Simulation summary

DFT-r2SCAN gives the zinc titanium oxide Zn$_{2}$Ti$_{3}$O$_{8}$ [P$\bar{1}$, No. 2] a formation enthalpy of -2.78 eV/atom. DFT-r2SCAN gives K$_{2}$NaSr$_{2}$GaAs$_{2}$Te$_{2}$ [Ibam, No. 72] a formation enthalpy of -1.15 eV/atom. r²SCANh gives the yttrium copper tantalum oxide Y$_{7}$Cu$_{16}$TaO$_{32}$ [C2, No. 5] (remark: the magnetic order is undecided) a magnetization M of 0.00 μB per atom. DFT-HSE06 gives the calcium scandium oxide Ca$_{2}$Sc$_{2}$O$_{5}$ [Pnma, No. 62] a magnetization M of 0.00 μB per atom. DFT-r2SCAN predicts that LaAlGe3O9 [R-3] has a formation enthalpy of -2.41 eV/atom. DFT-r2SCAN gives the titanium tantalum silicide TiTa$_{3}$Si$_{2}$ [Cmmm, No. 65] a mean atomic volume of 15.9 A^3/atom. DFT-r2SCAN predicts that the tungsten carbide W$_{35}$C$_{36}$ [Cm, No. 8] has a crystal density of 15.24 g/cm³, a decomposition energy (negative if stable) of 121 meV atom⁻¹, a cohesive energy (E$_{coh}$) of 7.84 eV/atom and a DOS at the Fermi level of 0.16 per eV per atom. DFT-r2SCAN predicts that the Ca-Zn-Al compound Ca$_{2}$ZnAl [Pmc2$_{1}$, No. 26] has a computed band gap E$_{g}$ of 0.00 eV.